DFT results

Within r²SCAN+D3(BJ), ordered ZrS<sub>0.5</sub>Se<sub>1.5</sub> (space group Cm) is found to have a Zr-site bond length averaged over the 4 nearest neighbours of 2.686 Å.
Within r²SCAN, Cu2HgZrS2Te2 (space group C2) is found to have a Zr-site bond length averaged over the 4 nearest neighbours of 2.608 Å.
Cu<sub>2</sub>ZrS<sub>3</sub> (space group Cc) was studied in PBEsol, where its Zr-site bond length averaged over the 4 nearest neighbours equals 2.429 Å.
Within r²SCAN, KZr<sub>2</sub>PbO<sub>6</sub> (space group C2/c) is found to have a Zr-site bond length averaged over the 4 nearest neighbours of 2.014 Å.